DFT results

| formula | symmetry | system | theory | remark | result |
|---|---|---|---|---|---|
| IrCoGe2 | P4/mmm | - | PBEsol+DMFT | - | largest lasting moment of a d shell in the paramagnet 0.258 μB; largest instantaneous moment of a d shell 1.354 μB; mass enhancement of the quasiparticles 1.254 |
| PdFeSb4 | P21/c | - | PBEsol+DMFT | - | largest lasting moment of a d shell in the paramagnet 0.445 μB; largest instantaneous moment of a d shell 1.734 μB; mass enhancement of the quasiparticles 1.349 |
| GdFe2B2 | I4/mmm | - | PBEsol+DMFT | - | largest lasting moment of a d shell in the paramagnet 0.439 μB; largest instantaneous moment of a d shell 1.745 μB; mass enhancement of the quasiparticles 1.546 |
| Rh2FeSe4 | P-1 | - | PBEsol+DMFT | - | largest lasting moment of a d shell in the paramagnet 1.324 μB; largest instantaneous moment of a d shell 2.019 μB |
| FeYC | P42/mmc | neutral missing C atom, supercell size: 24 atoms | PBEsol+DMFT | - | largest lasting moment of a d shell in the paramagnet 2.394 μB; largest instantaneous moment of a d shell 2.642 μB |
| AlFe2Ge | Fm-3m | Fe-site Co, on 1 of 16 sublattice sites | PBEsol+DMFT | - | largest lasting moment of a d shell in the paramagnet 0.247 μB; largest instantaneous moment of a d shell 1.632 μB |
| RbScCr2O8 | C2/m | neutral Li interstitial, 36-atom cell | PBEsol+DMFT | - | largest lasting moment of a d shell in the paramagnet 0.972 μB; largest instantaneous moment of a d shell 1.806 μB |
| MnTl2MgF6 | Fm-3m | F-site S, on 1 of 18 sublattice sites | PBEsol+DMFT | - | largest lasting moment of a d shell in the paramagnet 4.913 μB; largest instantaneous moment of a d shell 4.922 μB |
| Ca2MnBr6 | P-31m | - | PBEsol+DMFT | - | largest lasting moment of a d shell in the paramagnet 4.875 μB; largest instantaneous moment of a d shell 4.887 μB |
| Cu2MnSiSe4 | I-42m | neutral Cu vacancy, 32-atom cell | PBEsol+DMFT | - | largest lasting moment of a d shell in the paramagnet 4.792 μB; largest instantaneous moment of a d shell 4.814 μB |
| NiSi | Pmmn | Si-site Co, 25% Co-doped | PBEsol+DMFT | - | largest lasting moment of a d shell in the paramagnet 0.330 μB; largest instantaneous moment of a d shell 1.427 μB |
| Bi4Pt4Ti3 | I-42m | - | PBEsol+DMFT | - | largest lasting moment of a d shell in the paramagnet 0.012 μB; largest instantaneous moment of a d shell 1.601 μB |
| Ga2IrCr | Fm-3m | Ir-site Rh, on 1 of 8 sublattice sites | PBEsol+DMFT | - | largest lasting moment of a d shell in the paramagnet 3.112 μB; largest instantaneous moment of a d shell 3.420 μB |
| Ni2MnSc3 | P4/mmm | (110) surface plane, slab thickness = 4.4 Å | PBEsol+DMFT | - | largest lasting moment of a d shell in the paramagnet 3.180 μB; largest instantaneous moment of a d shell 3.397 μB |
| ZnAu2Pt | I-4m2 | Pt-site Co, on 1 of 8 sublattice sites | PBEsol+DMFT | - | largest lasting moment of a d shell in the paramagnet 1.630 μB; largest instantaneous moment of a d shell 1.836 μB |
| Co5Pt4Mn | P4/m | - | PBEsol+DMFT | - | largest lasting moment of a d shell in the paramagnet 3.388 μB; largest instantaneous moment of a d shell 3.600 μB |
| Pd6Pt2Mn | C2/m | - | PBEsol+DMFT | not the ground state | largest lasting moment of a d shell in the paramagnet 4.064 μB; largest instantaneous moment of a d shell 4.149 μB |
| ordered MnP0.5As0.5 | Pmn21 | - | PBEsol+DMFT | - | largest lasting moment of a d shell in the paramagnet 1.254 μB; largest instantaneous moment of a d shell 2.226 μB; mass enhancement of the quasiparticles 2.585 |
| Rh6Sc2B | Fm-3m | - | PBEsol+DMFT | - | largest lasting moment of a d shell in the paramagnet 0.086 μB; largest instantaneous moment of a d shell 1.238 μB; mass enhancement of the quasiparticles 1.136 |
| NiSiO3 | C2/c | (001) surface, 4.9 Å film | PBEsol+DMFT | - | largest lasting moment of a d shell in the paramagnet 1.907 μB; largest instantaneous moment of a d shell 1.932 μB |
| CuFe2Hf3 | P4/mmm | (110) surface plane, slab thickness = 4.4 Å | PBEsol+DMFT | - | largest lasting moment of a d shell in the paramagnet 0.287 μB; largest instantaneous moment of a d shell 1.755 μB; mass enhancement of the quasiparticles 1.223 |
| TaTi3C4 | Cmmm | neutral C vacancy (next to 2 Ta and 4 Ti), 32-atom cell | PBEsol+DMFT | - | largest lasting moment of a d shell in the paramagnet 0.068 μB; largest instantaneous moment of a d shell 1.512 μB |
| V5Se4 | I4/m | - | PBEsol+DMFT | - | largest lasting moment of a d shell in the paramagnet 0.304 μB; largest instantaneous moment of a d shell 1.901 μB |
| RbCrS2O8 | P-3 | N substituting for O (4-fold site), 1 in 24 | PBEsol+DMFT | - | largest lasting moment of a d shell in the paramagnet 2.943 μB; largest instantaneous moment of a d shell 3.087 μB |
| Co2PdNi | I-4m2 | - | PBEsol+DMFT | - | largest lasting moment of a d shell in the paramagnet 1.604 μB; largest instantaneous moment of a d shell 1.878 μB |
| Ti3Ga2O | P4132 | Hg substituting for Ga, 1 in 8 | PBEsol+DMFT | - | largest lasting moment of a d shell in the paramagnet 0.146 μB; largest instantaneous moment of a d shell 1.604 μB |
| Co2Si | Pnma | - | PBEsol+DMFT | - | largest lasting moment of a d shell in the paramagnet 0.286 μB; largest instantaneous moment of a d shell 1.407 μB |
| VBa2S4 | I4/mmm | vanadium-site In, on 1 of 5 sublattice sites | PBEsol+DMFT | - | largest lasting moment of a d shell in the paramagnet 0.729 μB; largest instantaneous moment of a d shell 1.843 μB |
| Co4N | Pm-3m | Co-site Cd (14-fold site), 6.25% Cd-doped | PBEsol+DMFT | - | largest lasting moment of a d shell in the paramagnet 1.709 μB; largest instantaneous moment of a d shell 1.894 μB |
| Sc4CoAl3 | P4/mmm | - | PBEsol+DMFT | - | largest lasting moment of a d shell in the paramagnet 0.490 μB; largest instantaneous moment of a d shell 1.514 μB |
| Mn2La3Sb3O14 | R-3m | - | PBEsol+DMFT | - | largest lasting moment of a d shell in the paramagnet 4.851 μB; largest instantaneous moment of a d shell 4.867 μB |
| AlTiLa3S7 | P63 | - | PBEsol+DMFT | - | largest lasting moment of a d shell in the paramagnet 1.454 μB; largest instantaneous moment of a d shell 1.900 μB |